Simulation summary

Calculations on a (111) slab of tetragonal AgCuI₂ (No. 122) with r2SCAN+rVV10 yield a surface energy of 0.22 J/m².
With r2SCAN, we obtain for the (100) surface of TiNbGaGe3 (C2) a surface energy of 1.52 J/m².
With r2SCAN+rVV10, we obtain for a (0001) slab of rhombohedral Nb₄S₉ (No. 160) a surface energy of 0.11 J/m².
Calculations on a (211) slab of cubic CaLaPd₆B (No. 216) with r2SCAN yield a surface energy of 1.37 J/m².
With r2SCAN+rVV10, we obtain for a (001) slab of orthorhombic BiSbSe₂S₂ (No. 36) a surface energy of 0.24 J/m².
With r2SCAN, we obtain for a (112) slab of orthorhombic Ba₃AgCdS₃F₃ (No. 21) a surface energy of 0.51 J/m².
With r2SCAN, we obtain for the (11-20) surface of LuMg2SbO6 (R-3) a surface energy of 1.59 J/m².
With r2SCAN, we obtain for a (311) slab of Heusler Ru₂TiSi a surface energy of 3.14 J/m².